Computed values

NaCl-type AgF by MS2 => lattice constant a 4.917 Å; vs experimental value: a = 4.93 Å (NaCl type)